First-principles data

We ran HSE06 ΔSCF on r2SCAN+rVV10 geometries on a Br atom (bonded to B; accepting an H bond from O; one of 3 alike) of intact adsorbed BBr3 on α-cristobalite SiO2(101) with 4.9 Q³ silanols/nm² (coverage 0.61 × 10¹⁴ cm⁻²) (remark: not checked against measurements) and found that its Br 3d5/2 core-level shift with respect to B-bound Br in gaseous BBr3 is -1.69 eV.
We ran transition-state theory on optB88-vdW//r2SCAN+rVV10 on PH3 adsorbed on amorphous Si3N4 with surface densities of 4.3 NH2 and 4.3 NH per nm² (cell footprint 1.16 nm², gas pressure set to 10 Pa) (remark: not checked against measurements; one patch of a glass that a learned potential made; the slab has a lower form) and found that its base-10 logarithm of the equilibrium fractional coverage of the intact adsorbate at 250 °C, without reactions is -7.6.
We ran PBEsol on rescaled r2SCAN geometries on a neutral Os vacancy in Os (P63/mmc) (remark: not checked against measurements) and found that its E_f is 3.55 eV.
When an O atom (bonded to 1 In, 2 Ga and 1 Zn; 3.94 Å from the defect) at interstitial H (charge -1; as a hydroxyl; nearest metals Zn at 2.6 Å, In at 2.6 Å, In at 2.7 Å, Ga at 3.0 Å and In at 3.4 Å) in amorphous InGaZnO4 cooled from the melt at 270 K/ps is calculated with LAK on r2SCAN geometries (remark: such values missed their lab check; a learned potential made the glass; metals trap two of the electrons, and in HSE06 such forms are almost never as stable as charge +1), the ¹⁷O quadrupolar coupling constant C_Q is 3.25 MHz.
We ran transition-state theory on rev-vdW-DF2//r2SCAN+rVV10 on tricarbonyl(2,3-dimethylbutadiene)ruthenium adsorbed on a full inhibitor layer of butanal (bound by butanal → C4H7O* + ½ H2; 3.8 per nm²), less one molecule per cell, on bare Ru(0001) (1.57 nm² cell, gas at 10 Pa) (remark: not checked against measurements; it binds more strongly between the inhibitors; with estimated vibrations) and found that its base-10 logarithm of the equilibrium fractional coverage of the intact adsorbate at 250 °C, without reactions is -9.2.
We ran HISS on a B-for-C substitution (B_C) in 4H-silicon carbide (at a cubic (k) C lattice site, total spin moment 1 μB in the 0 charge state and 0 μB in the -1 charge state) (remark: such values missed their lab check) and found that its structural relaxation energy of the q = 0 state from the atomic positions of the q = -1 state is 0.45 eV, its SHR in charge state 0, from the geometry of charge state -1 is 6.2, its accepting-mode phonon energy ħΩ for charge state 0, along the 0/-1 configuration coordinate is 66 meV, its structural relaxation energy of the q = -1 state from the atomic positions of the q = 0 state is 0.53 eV, its SHR in charge state -1, from the geometry of charge state 0 is 6.5 and its accepting-mode phonon energy ħΩ for charge state -1, along the 0/-1 configuration coordinate is 76 meV.
We ran PBEsol on r2SCAN+rVV10 geometries on a free-standing (001) film of 6 cation layers cut from polar orthorhombic (Pca21) Hf0.5Zr0.5O2 (polar axis c, Hf and Zr in alternate planes, with 4 H2O taken up on each face per 26 Å² cell, faces named by its polarization as cut) (remark: not checked against measurements; the film left that phase as it relaxed, and what it became depends on the search) and found that its slab energy in excess of the bulk crystal and free H2O at 0 K, divided by the total area of both surfaces is -1.088 J m-2 and its energy with respect to the bulk monoclinic (P21/c) phase and isolated H2O at 0 K is -243.6 meV per cation.
When MoOI adsorbed on Mo(111) is calculated with r2SCAN+rVV10//rev-vdW-DF2 (remark: the same calculation in rev-vdW-DF2 missed its lab check on binding energies), the adsorption free energy in the harmonic approximation at 200 °C and 10 Pa is -5.96 eV, the adsorption free energy in the harmonic approximation at 300 °C and 10 Pa is -5.67 eV and the adsorption free energy in the harmonic approximation at 400 °C and 10 Pa is -5.37 eV.
We ran r2SCAN-D4//ωB97X-D3(BJ) on the gas-phase EI fragmentation pathway GeH3Br + e⁻ → GeH2Br + H⁺ + 2e⁻ (remark: not checked against measurements) and found that its thermodynamic threshold (T = 0 K) is 16.95 eV.
When an O atom (bonded to 2 In and 2 Ga; 3.56 Å from the defect) at an O vacancy holding one H (charge -1; as H on metal; the missing O was bonded to 3 In; nearest metals In at 1.8 Å, In at 1.9 Å, In at 2.1 Å, Ga at 3.5 Å and In at 3.7 Å) in amorphous InGaZnO_x (In/Ga/Zn molar ratio 3/1/1) is calculated with HSE06 on r2SCAN geometries (remark: such values missed their lab check; a learned potential made the glass; it may ionize in a larger cell; metals trap two of the electrons, and in HSE06 such forms are almost never as stable as charge +1), the ¹⁷O quadrupolar coupling constant C_Q is 3.90 MHz.
When the gas-phase reaction ZrCl3(OMe) → ZrCl3 + OMe is calculated with ωB97M-V//PBE0-D3(BJ) (remark: not checked against measurements), the bond dissociation enthalpy, ΔH_298 is 478.2 kJ/mol, the Gibbs free energy of reaction at 298 K and 1 bar is 430 kJ/mol, the Gibbs free energy of reaction at 500 K and 1 bar is 395 kJ/mol and the Gibbs free energy of reaction at 700 K and 1 bar is 360 kJ/mol.
We ran RPBE//rev-vdW-DF2 on cyclo[C(CHCH)CCHCHCH]_ad + O_ad → cyclo[C(CCH)CCHCHCH]_ad + OH_ad on the (211) surface of Ir (remark: not checked against measurements) and found that its reaction energy with each species adsorbed separately is -0.03 eV.
When an O atom (neighbours Ga at 1.84 Å (which has 4 O), Zn at 1.94 Å (4 O), In at 2.08 Å (5 O); 3.46 Å from the defect) at an O vacancy (charge +2; the missing O was bonded to 3 In and 1 Zn; nearest metals Zn at 2.1 Å, In at 2.5 Å, In at 2.8 Å, In at 2.9 Å and Zn at 3.2 Å) in amorphous InGaZnO_x (In/Ga/Zn molar ratio 5/1/3) is calculated with HSE06 on r2SCAN geometries (remark: such values missed their lab check; a learned potential made the glass; includes a lasting rearrangement of the glass), the ¹⁷O quadrupolar coupling constant C_Q is 3.60 MHz and the EFG asymmetry parameter η is 0.09.
We ran r2SCAN on a free-standing 1.85 nm thick (010) film of TiSi2 (Fddd) (with a the shortest axis and c the longest, 27 atomic layers, both faces Si-terminated and cut 0.72 Å above the next Ti layer) and found that its Fermi-level DOS per atom is 0.417 states/(eV atom).
When a Cu-for-Zr substitution (Cu_Zr) in monoclinic zirconia (charge state +1, total spin 1, approximate point group C1) is calculated with r2SCAN on HSE06 geometries (remark: a lower, rearranged state exists), the total net spin on copper atoms is 0.04 electrons, the total net spin on oxygen atoms is 2.03 electrons and the total net spin on zirconium atoms is -0.06 electrons.
We ran DD-PBE0 on r2SCAN geometries on an extra Cu atom in amorphous Zr2Al2O7 (mean over cells' lowest sites) (remark: not checked against measurements; a learned potential made the glass) and found that its (2+/1+) level relative to the valence band maximum is 3.08 eV.
When ion-pair production in the gas phase (e + Fe(O2CH)2 → Fe(O2CH)⁺ + O2CH⁻ + e) is calculated with r2SCAN-D4//ωB97X-D3(BJ) (remark: not checked against measurements), the thermodynamic threshold (T = 0 K) is 8.87 eV.
When the reactant complex of the gas-phase abstraction Ru(PhEt)(chd) + CH3 → Ru(cyclo[CH2CHCHCHCHCH])(PhEt) + CH4 (doublet; PhEt: ethylbenzene, chd: 1,3-cyclohexadiene) is calculated with ωB97X-D3(BJ), the entropy relative to the separated reactants at 298 K and 1 bar is -97.5 J/(mol K), the Hirshfeld charge of the first reactant fragment is -0.01 e and the net spin population (α − β) on the first reactant moiety is 0.02.
When electron-impact ion-pair formation from gas-phase W(CO)4(PH3) producing W(CO)4⁻ and PH3⁺ is calculated with B2GP-PLYP-D3(BJ)//ωB97X-D3(BJ) (remark: not checked against measurements), the thermodynamic threshold (T = 0 K) is 9.49 eV.
When an In atom (neighbours O at 2.03, 2.09, 2.10, 2.13 and 2.32 Å; nearest metal In at 3.10 Å; 2.57 Å from the defect) at interstitial H (charge +1; as a hydroxyl; nearest metals In at 2.6 Å, In at 2.7 Å, In at 2.9 Å, In at 3.0 Å and In at 3.2 Å) in amorphous In-Zn oxide (In:Zn = 5:1) is calculated with r2SCAN (remark: such values missed their lab check, which had only other elements; a learned potential made the glass), the C_Q (e²qQ/h) of ¹¹⁵In is -302 MHz and the EFG asymmetry parameter η is 0.38.
When gaseous CH2CHO⁻ (singlet, anion of: vinoxy radical) is calculated with ωB97X-D3(BJ), the C-H bond length (min.) is 1.087 angstrom, the longest C–H bond distance is 1.124 angstrom, the C–C distance is 1.379 angstrom and the R_C–O is 1.265 angstrom.
We ran r2SCAN ΔSCF on r2SCAN+rVV10 geometries on a surface Ni atom (bonded to 6 Si, and to Zn of the adsorbate; 1.3 Å below the adsorbate-free surface's top heavy atom) beside reacted ZnMe2 (split into CH3Zn (on Ni and Si) and CH3 (on Si)) on clean (010)-oriented NiSi surface (Pnma convention, b shorter than a and c) (coverage 0.89 × 10¹⁴ cm⁻²) (remark: its lab check passed, but had no case like this; the thin slab distorts; the surface is metastable, as it has a lower form; its calibration, in a metal, may not carry over; other products may be lower) and found that its Fermi-referenced Ni 2p3/2 XPS binding energy calibrated to a single measured peak is 853.29 eV.
When dissociative electron attachment to gas-phase CrOCl3 yielding O⁻ and CrCl3 is calculated with r2SCAN-D4//ωB97X-D3(BJ) (remark: not checked against measurements), the thermodynamic threshold (T = 0 K) is 3.21 eV.
When an Al atom (in AlCl2; bonded to 2 Cl, and to Si of the surface) of reacted AlMeCl2 (split into AlCl2 (on Si) and CH3 (on Si)) on unpassivated silicon (100) in the p(2×2) tilted-dimer structure (coverage 0.85 × 10¹⁴ cm⁻²) is calculated with r2SCAN on r2SCAN+rVV10 geometries (remark: other products may be lower), the Bader charge on Al in the ground state is 2.10 e, the Bader charge on Al in the core-hole state, including the charge of the hole is 1.29 e and the ΔN_Bader of the adsorbate (core-hole state minus ground state, overestimates charge transfer) is 1.37.
When an isolated pair of neutral H and Ta atoms (lowest electronic state found, classical scattering by the repulsive part of the potential, by centre-of-mass energy) is calculated with scalar-relativistic LDA (remark: not checked against measurements), the momentum transfer cross-section σmt at a collision energy of 100 eV is 1.17 Å², the momentum transfer cross-section σmt at a collision energy of 300 eV is 0.574 Å², the momentum transfer cross-section σmt at a collision energy of 1000 eV is 0.223 Å² and the momentum transfer cross-section σmt at a collision energy of 3000 eV is 0.0827 Å².
When the gas-phase ion-pair formation e⁻ + TeHPh → TeH⁻ + Ph⁺ + e⁻ is calculated with B2GP-PLYP-D3(BJ)//ωB97X-D3(BJ) (remark: not checked against measurements), the thermodynamic threshold (T = 0 K) is 8.95 eV.
We ran r2SCAN on an In atom (bonded to 6 O; 3.88 Å from the defect) at an O vacancy holding two H (charge 0; as two H on metals; the missing O was bonded to 2 In, 1 Ga and 1 Zn; nearest metals Ga at 2.0 Å, In at 2.4 Å, Zn at 2.4 Å, In at 2.5 Å and In at 3.2 Å) in amorphous InGaZnO_x (In/Ga/Zn molar ratio 4/1/1) (remark: such values missed their lab check, which had only other elements; a learned potential made the glass) and found that its C_Q (e²qQ/h) of ¹¹⁵In is 136 MHz and its EFG asymmetry parameter η is 0.69.
When a zero-bias junction of FE Hf0.5Zr0.5O2(001) (Pca2_1) with Mo-terminated MoN(0001) on both sides (8 cation planes thick, ordered alloy, NiAs-type MoN strained to fit the film, abrupt single-domain model, polarization counted from cubic fluorite, at the interface that the polarization points toward) is calculated with r2SCAN+rVV10 (remark: not checked against measurements; the electrode is strained by up to 8.1%), the number of contacts per unit area between film O and electrode Mo atoms is 7.6 per nm², the closest O(film)···Mo(electrode) contact is 2.10 angstrom, the avg. contact length, film O to electrode Mo is 2.11 angstrom, the number of contacts per unit area between film Zr and electrode Mo atoms is 15.1 per nm², the closest Zr(film)···Mo(electrode) contact is 2.88 angstrom and the avg. contact length, film Zr to electrode Mo is 3.26 angstrom.
When dissociation of adsorbed AlH2I into AlHI* and H* on Al-terminated θ-CuAl2(001) is calculated with RPBE//rev-vdW-DF2 (remark: this method puts whole depositions too far uphill), the reaction energy with each species adsorbed separately is 0.13 eV.
We ran ωB97M-V/SMD//B3LYP-D4 on the oxidation of the Ge–Ge bond in the Ge model cluster GeF3-GeH3 by aqueous H2O2 (explicit solvation by 3 extra waters, 1 molar etchant, oxidation in more than one elementary step) (remark: this method missed its lab check; no saddle was found, so a constrained structure stands in for it) and found that its G(TS3, Ge-O breaking + H transfer) − G(separated reactants) at 25 °C is 46.4 kJ/mol.
When Ge on Ga's site next to interstitial H in β-Ga2O3 (C2/m) (in its lowest form at each charge) is calculated with HSE06 (remark: not checked against measurements), the P_min (q = 0), lowest principal value of the elastic dipole tensor Pij (P > 0 for expansion) is -1.1 eV, the intermediate principal elastic dipole component, charge 0 (sign convention: positive = expansive) is 5.0 eV and the highest principal component of the elastic dipole tensor, P_max (charge state 0, positive for expansion of the host) is 7.4 eV.
We ran r2SCAN on a Hf–vacancy defect pair (Hf_In–V_In) in cubic indium oxide (charge -2, on the In site with 6 O at 2.18 Å and the In site with 6 O at 2.13 to 2.23 Å, atom: Hf with 6 O at 1.97 to 2.24 Å, part of the defect) and found that its ground-state Bader charge of Hf is 2.60 e.